Simulation summary

At the HSE06-D3(BJ)//r2SCAN+rVV10 with a ωB97M-V cluster correction level, the etch step (*Si)(*SiH)Si(OH)2 + HF(g) → (*Si)SiF(OH)2 + *SiH2 (HF breaking the Si-Si chain bond; once the site has reacted with 1 H2O) on H-Si(110) surface with each top Si atom singly terminated (supercell cross-section 1.25 nm²) (remark: not checked against measurements) shows an adsorption energy before reaction (negative if bound) of -0.49 eV and a reaction energy (from the separated reactants to the product) of -0.66 eV.
According to RPBE//r2SCAN+rVV10, the reaction N-H* + Ge(OEt)4 → N-Ge(OEt)3* + EtOH (first ligand exchange) on β-Si3N4(0001) with 6.0 NH2 and 6.0 NH per nm² (1.50 nm² cell) (remark: not checked against measurements) has an adsorption energy before reaction (negative if bound) of 1.14 eV, a reaction energy (from the separated reactants to the separated products) of 0.39 eV, a reaction energy (from the separated reactants to the separated products, at the best site found) of 0.31 eV, a reaction energy (from the separated reactants to the adsorbed products, before desorption) of 0.83 eV and a desorption energy of the gaseous product of -0.44 eV.
At the HSE06-D3(BJ)//r2SCAN+rVV10 with a CCSD(T) cluster correction level, the etch step (*Ge)2(*GeH)Ge• + HCl(g) → (*Ge)2(*GeH)GeCl + H(g) (the dangling bond taking Cl from HCl) on dimerized Ge(100)-(2×1) with one terminal Ge-H bond per dimer atom (supercell cross-section 1.28 nm²) (remark: not checked against measurements) shows an adsorption energy before reaction (negative if bound) of -0.21 eV, a reaction energy (from the separated reactants to the separated products) of 0.81 eV, a reaction energy (from the separated reactants to the adsorbed products, before desorption) of 0.84 eV and a desorption energy of the gaseous product of -0.04 eV.
At the r2SCAN+rVV10 level, the ligand transfer F* + Htfac → tfac* + HF (tfac = trifluoroacetylacetonate), which hands tfac to a top Si atom (originally bonded to 3 O and 1 F) on α-cristobalite SiO₂(101) with an F coverage of 4.9 nm⁻² (1.63 nm^2 surface supercell) (remark: not checked against measurements) shows an adsorption energy before reaction (negative if bound) of -0.59 eV, a reaction energy (from the separated reactants to the adsorbed products, before desorption) of 0.64 eV and a reaction energy (from the separated reactants to the separated products, in the surface's lowest form found) of 0.64 eV.
At the r2SCAN+rVV10 level, the reaction H2(g) + C2H5* → H* + C2H6(g) (exchange with a surface group; the molecule's H atom bonds to the surface group's C atom, and the rest of the molecule stays on the surface) at a surface In atom on otherwise adsorbate-free InN(101̄0) surface (with an H-terminated N neighbour, 1.61 nm² supercell) (remark: not checked against measurements) shows an adsorption energy before reaction (negative if bound) of -0.15 eV, a reaction energy (from the separated reactants to the separated products) of 0.19 eV, a reaction energy (from the separated reactants to the adsorbed products, before desorption) of -0.23 eV and a desorption energy of the gaseous product of 0.41 eV.
According to rev-vdW-DF2//r2SCAN+rVV10, the etch step *AlF2 + HF(g) → *AlF2-F + H (on 1 O), where F is shared with Al (HF splitting its H-F bond; once the site has reacted with 2 HF) on bare α-Al₂O₃(11̄02) slab (supercell cross-section 1.22 nm²) (remark: not checked against measurements) has an adsorption energy before reaction (negative if bound) of -0.86 eV, a reaction energy (from the separated reactants to the product) of -1.83 eV and an energy of the same dissociation (from the separated reactants to its lowest product found, which may be bonded otherwise than in the equation) of -2.05 eV.